| Compound | Space group | System | Method | Remark | Result |
|---|---|---|---|---|---|
| MgCoNi₂C | No. 123 | - | r2SCAN meta-GGA | - | lattice parameter along the a axis 3.807 angstrom; lattice parameter c 3.682 angstrom |
| Ba₂SrCa | No. 216 | - | r2SCAN+SOC | - | formation energy 0.01 eV/atom |
| Na₂ZrSe₃ (010) | No. 12 | film 12.0 angstroms in thickness | DFT (PBEsol) | - | VBM depth below vacuum 5.71 eV |
| TiV3 | Cmcm | - | HSE06 hybrid DFT | - | electronic DOS in a window of about ±0.2 eV centered on the Fermi energy 1.077 states/eV per atom |
| Cs₂BiF₆ (111) | No. 225 | film 21.5 angstroms in thickness | HSEsol | doubtful: the average over energy may be far from the value at the Fermi level itself, and can even change the other way | electronic DOS in a window of about ±0.2 eV centered on the Fermi energy 0.522 states/eV per atom |
| Mg2CdSe2Te | Cmc21 | (100) surface, 6.5 Å film | HSEsol | - | theoretical electronic band gap 3.20 eV |
| Hf₂AlB₆ (101̄0) | No. 191 | film 9.2 angstroms in thickness | mBEEF | doubtful: it includes the strain energy of another functional's geometry | E_surf 3.34 J/m2 |
| LaIrNi2 | R3m | - | r2SCAN meta-GGA | - | formation energy -0.38 eV/atom |
| KMg4Sb3 | P4/mmm | neutral Sb vacancy (8-fold site), 32-atom cell | DFT (PBEsol) | doubtful: the moment doesn't fit the electron count, so bands are partly filled on this k-mesh | total spin magnetic moment of the cell 0.500 μB; maximum site-projected spin moment 0.018 μB |
| Be₂ZnSe₃ (010) | No. 9 | film 11.3 angstroms in thickness | DFT (PBEsol) | - | VBM depth below vacuum 5.80 eV |
| Cd₄HgSTe₄ | No. 160 | phosphorus atom occupying a sulfur lattice site (PS), site fraction 1/4 | HSE06 hybrid DFT | - | theoretical widest band gap in the vicinity of the Fermi level 0.963 eV; theoretical energy of the lowest unoccupied state relative to the highest occupied state 0.000 eV |
| VSe₂ | No. 194 | ultrathin sheet, 1L nanosheet | HSE06+D3(BJ) | - | theoretical electronic band gap 0.00 eV |
| MgMo₂Si₂ (100) | No. 127 | film 9.9 angstroms in thickness | HSEsol | - | electronic DOS in a window of about ±0.2 eV centered on the Fermi energy 0.485 states/eV per atom |
| RuInI₆ | No. 5 | ultrathin sheet, 1L nanosheet | BEEF-vdW | - | WF 5.80 eV |
| Hf₅SnSb₂ | No. 140 | - | SevenNet-l3i5 (machine-learned potential) | - | minimum optical phonon frequency ω_min at the Γ point (imaginary modes negative) 34.01 1/cm |
| Ag2CdI4 | I-42m | (101) surface, 22.7 Å film | DFT-LDA | doubtful: it includes the strain energy of another functional's geometry | E_surf 0.14 J/m2 |